Simulation summary

Formula	Case	Method	Remark	Result
low-cristobalite SiO2 (101) facet terminated by single silanols at 4.9/nm²	C atom (in CH2Zn; bonded to 2 H and Zn) of the adsorbed product of the step O-ZnMe* + H → O-Zn(CH2)* + H2 (earlier: ZnMe2 binds at O-H and loses Me as CH4), coverage 0.61 per nm²	PBEsol ΔSCF on r2SCAN+rVV10 geometries	not checked against measurements; the product may have lower forms; less sure, as electrons probably drifted into a level that the hole pulls down; about the mean of a spin-split line	core-level C 1s binding-energy shift (relative to C bonded to 3 H and Zn in gaseous ZnMe2) 0.52 eV
aminated monoclinic HfO2(001) slab with 3.8 NH2 and 3.8 OH per nm², both in bridge sites	C atom (in C8H25N4Sn; bonded to 3 H and N; 1.8 Å above the adsorbate-free surface's top heavy atom; one of 2 alike) of reacted Sn(NMe2)4 (turned into C8H25N4Sn (with H from the slab, on Hf and N)), coverage 0.95 per nm²	PBEsol ΔSCF on r2SCAN+rVV10 geometries	not checked against measurements; the surface is metastable, as it has a lower form; other products may be lower	core-level C 1s binding-energy shift (relative to C bonded to 3 H and N in gaseous Sn(NMe2)4) -0.64 eV
OH-terminated amorphous Al2O3 (7.2 OH nm⁻²)	C atom (in a molecule with no bond to the surface; bonded to H and 2 C; one of 5 alike) of intact adsorbed PhSH, coverage 0.90 per nm²	r2SCAN ΔSCF on r2SCAN+rVV10 geometries	not checked against measurements; one small patch, and a learned potential made the glass; the surface is metastable, as it has a lower form	core-level C 1s binding-energy shift (relative to C bonded to H and 2 C in gaseous PhSH, a mean over 5 such atoms) -0.20 eV; initial-state part of the C 1s shift (relative to C bonded to H and 2 C in gaseous PhSH, a mean over 5 such atoms) 0.67 eV; final-state (screening) part of the C 1s shift (relative to C bonded to H and 2 C in gaseous PhSH, a mean over 5 such atoms) -0.87 eV
SiO2 on the {0001} faces of 4H-SiC	C atom (bonded to 3 Si at 1.78 to 1.79 Å; 1.9 Å from the defect's centre; 6.4 Å into the 4H-SiC from the interface at the Si face (0001) of 4H-SiC) at a Si vacancy (charge -2; 5.8 Å into the 4H-SiC from the interface at the Si face (0001) of 4H-SiC) in a stack	PBEsol ΔSCF on HSE06 geometries	atoms' shifts narrowly missed their lab check; one small model of the interface	core-level C 1s binding-energy shift (relative to the same atom without the defect) -2.43 eV; initial-state part of the C 1s shift (relative to the same atom without the defect) -2.25 eV; final-state (screening) part of the C 1s shift (relative to the same atom without the defect) -0.18 eV
uncovered (111) face of iridium	C atom (bonded to 3 C) of intact adsorbed (1,5-cyclooctadiene)(ethylcyclopentadienyl)iridium, coverage 0.63 per nm²	PBEsol ΔSCF on r2SCAN+rVV10 geometries	not checked against measurements; partly dissociated, with a bond stretched by over 18%; a charge-transfer final state, so the main line may lie higher	core-level C 1s binding-energy shift (relative to C bonded to 3 C and Ir in gaseous Ir(EtCp)(cod), after adding the adsorbate-free surface's work function) -1.22 eV
uncovered (110) face of tantalum	C atom (in CH2O; bonded to 2 H and O, and to 2 Ta of the surface) of the adsorbed product of the step OMe* → H2C=O* + H* (earlier: OMe is adsorbed alone), coverage 0.81 per nm²	RPBE ΔSCF on r2SCAN+rVV10 geometries	not checked against measurements; the product may have lower forms	core-level C 1s binding-energy shift (relative to C bonded to 3 H and O in gaseous MeOH, after adding the adsorbate-free surface's work function) -2.50 eV
hydroxylated (-111) surface of monoclinic ZrO2 with 4.5 bridging OH groups per nm²	C atom (in C12H29N3Ta; bonded to 3 H and C; one of 7 alike) of the adsorbed product of the step O-H* + Ta(NtBu)(NEt2)3 → O-Ta(NtBu)(NEt2)2* + HNEt2, coverage 0.75 per nm²	HSE06 ΔSCF on r2SCAN+rVV10 geometries	not checked against measurements; the product may have lower forms	core-level C 1s binding-energy shift (relative to C bonded to 3 H and C in gaseous Ta(NtBu)(NEt2)3, C-C 1.53 Å) -0.42 eV
beta-Si3N4 (0001) (clean surface)	C atom (bonded to 3 H and C; C-C 1.51 Å) of intact adsorbed GaEt3, coverage 0.67 per nm²	HSE06 ΔSCF on r2SCAN+rVV10 geometries	not checked against measurements; the surface is metastable, as it has a lower form; partly dissociated, with a bond stretched by over 18%; at best metastable, as a reacted form is lower	core-level C 1s binding-energy shift (relative to C bonded to 3 H and C in gaseous GaEt3) 0.96 eV
bare, unpassivated (10-10) AlN	C atom (in C6H14N; bonded to 3 H and C; C-C 1.53 Å; one of 2 alike) of the adsorbed product of the step SiH3(NiPr2) → SiH3* + NiPr2*, coverage 1.08 per nm²	r2SCAN ΔSCF on r2SCAN+rVV10 geometries	not checked against measurements; the product may have lower forms	core-level C 1s binding-energy shift (relative to C bonded to 3 H and C in gaseous SiH3(NiPr2)) -0.29 eV; initial-state part of the C 1s shift (relative to C bonded to 3 H and C in gaseous SiH3(NiPr2)) 1.30 eV; final-state (screening) part of the C 1s shift (relative to C bonded to 3 H and C in gaseous SiH3(NiPr2)) -1.59 eV
uncovered (110) face of molybdenum	C atom (bonded to H and 2 C, and to 3 Mo of the surface) of intact adsorbed Ru(EtCp)2, coverage 0.89 per nm²	r2SCAN ΔSCF on r2SCAN+rVV10 geometries	not checked against measurements; partly dissociated, with a bond stretched by over 18%	core-level C 1s binding-energy shift (relative to C bonded to H, 2 C and Ru in gaseous Ru(EtCp)2, 1.43, 1.43 and 2.18 Å from its heavy neighbours, after adding the adsorbate-free surface's work function) -0.79 eV; initial-state part of the C 1s shift (relative to C bonded to H, 2 C and Ru in gaseous Ru(EtCp)2, 1.43, 1.43 and 2.18 Å from its heavy neighbours, after adding the adsorbate-free surface's work function) 1.81 eV; final-state (screening) part of the C 1s shift (relative to C bonded to H, 2 C and Ru in gaseous Ru(EtCp)2, 1.43, 1.43 and 2.18 Å from its heavy neighbours, after adding the adsorbate-free surface's work function) -2.60 eV
bare Cu(111)	C atom (bonded to 3 H and C; one of 3 alike) of intact adsorbed AsH2(tBu), coverage 1.14 per nm²	RPBE ΔSCF on r2SCAN+rVV10 geometries	not checked against measurements; the hole is probably overscreened in this small cell	core-level C 1s binding-energy shift (relative to C bonded to 3 H and C in gaseous AsH2(tBu), after adding the adsorbate-free surface's work function) -0.91 eV
Ge(100)-(2×1) with one OH and one H coadsorbed on each dimer in a non-alternating arrangement along the row	C atom (in C5H2F6O2; bonded to H and 2 C) of reacted hexafluoroacetylacetone (enol) (turned into C5H3F6O3 (with OH from the slab, on Ge)), coverage 0.78 per nm²	HSE06 ΔSCF on r2SCAN+rVV10 geometries	not checked against measurements; other products may be lower	core-level C 1s binding-energy shift (relative to C bonded to H and 2 C in gaseous Hhfac) -2.25 eV
Si(100)-(2×1):H with H–Si–Si–H dimers	C atom (in C7H9Mn; bonded to H, 2 C and Mn; one of 4 alike) of the adsorbed product of the step Si-H* + Mn(EtCp)2 → Si-Mn(EtCp)* + EtCpH, coverage 0.85 per nm²	r2SCAN ΔSCF on r2SCAN+rVV10 geometries	not checked against measurements; the free molecule's spin state is unsure; the product may have lower forms	core-level C 1s binding-energy shift (relative to C bonded to 4 H in gaseous CH4) -1.39 eV; initial-state part of the C 1s shift (relative to C bonded to 4 H in gaseous CH4) 1.48 eV; final-state (screening) part of the C 1s shift (relative to C bonded to 4 H in gaseous CH4) -2.87 eV
bare MgO(100)	C atom (in a molecule with no bond to the surface; bonded to 3 H and C; one of 2 alike) of intact adsorbed Ru(EtCp)2, coverage 0.71 per nm²	HSE06 ΔSCF on r2SCAN+rVV10 geometries	not checked against measurements	core-level C 1s binding-energy shift (relative to C bonded to 3 H and C in gaseous Ru(EtCp)2) -0.78 eV
clean (101) face of TiO2 in the anatase structure	C atom (bonded to 3 F and C) of intact adsorbed CF3COOH, coverage 0.86 per nm²	HSE06 ΔSCF on r2SCAN+rVV10 geometries	not checked against measurements	core-level C 1s binding-energy shift (relative to C bonded to 3 F and C in gaseous CF3COOH) -1.01 eV
clean C54-TiSi2(001)	C atom (bonded to 3 H and Si; one of 3 alike) of intact adsorbed SiMe3(OMe), coverage 0.64 per nm²	RPBE ΔSCF on r2SCAN+rVV10 geometries	not checked against measurements; the thin slab distorts; the surface is metastable, as it has a lower form; at best metastable, as a reacted form is lower; a bond of the surface opens; the hole is probably overscreened in this small cell	core-level C 1s binding-energy shift (relative to C bonded to 3 H and Si in gaseous SiMe3(OMe), after adding the adsorbate-free surface's work function) -1.18 eV
amorphous Ta2O5 with 4.7 OH per nm²	C atom (in C6H17HfN2O; bonded to 3 H and C; one of 2 alike) of the adsorbed product of the step O-Hf(NEtMe)3* + H2O → O-Hf(NEtMe)2(OH)* + HNEtMe (earlier: Hf(NEtMe)4 binds at O-H and loses NEtMe as HNEtMe), coverage 0.79 per nm²	PBEsol ΔSCF on r2SCAN+rVV10 geometries	not checked against measurements; one small patch, and a learned potential made the glass; the surface is metastable, as it has a lower form; the product may have lower forms	core-level C 1s binding-energy shift (relative to C bonded to 3 H and C in gaseous Hf(NEtMe)4) -0.77 eV
adsorbate-free cubic-phase TaN(100) with structural distortion	C atom (in C12H30N4W; bonded to N and 3 C; one of 2 alike) of reacted W(NtBu)2(NMe2)2 (split into C10H24N3W (on N and Ta) and C2H6N (on Ta)), coverage 0.65 per nm²	RPBE ΔSCF on r2SCAN+rVV10 geometries	not checked against measurements; the thin slab distorts; the surface is metastable, as it has a lower form; the slab is probably too thin, so it may be 0.4 eV off; other products may be lower; the hole is probably overscreened in this small cell	core-level C 1s binding-energy shift (relative to C bonded to N and 3 C in gaseous W(NtBu)2(NMe2)2, after adding the adsorbate-free surface's work function) -1.09 eV
bare, unpassivated (100) TiN	C atom (bonded to 3 H and F) of intact adsorbed CH3F, coverage 0.86 per nm²	r2SCAN ΔSCF on r2SCAN+rVV10 geometries	not checked against measurements; the hole is probably overscreened in this small cell	core-level C 1s binding-energy shift (relative to C bonded to 3 H and F in gaseous CH3F, after adding the adsorbate-free surface's work function) -2.67 eV; final-state (screening) part of the C 1s shift (relative to C bonded to 3 H and F in gaseous CH3F, after adding the adsorbate-free surface's work function) -3.32 eV
amorphous InGaZnO4 with 6.9 OH per nm²	C atom (in C4H12HfN2; bonded to 3 H and N; one of 4 alike) of the adsorbed product of the step O-H* + O-Hf(NMe2)3* → (O)2Hf(NMe2)2* + HNMe2 (earlier: Hf(NMe2)4 binds at O-H and loses NMe2 as HNMe2), coverage 0.86 per nm²	HSE06 ΔSCF on r2SCAN+rVV10 geometries	not checked against measurements; one small patch, and a learned potential made the glass; the surface is metastable, as it has a lower form; the product may have lower forms	core-level C 1s binding-energy shift (relative to C bonded to 3 H and N in gaseous Hf(NMe2)4, a mean over 8 such atoms) -0.83 eV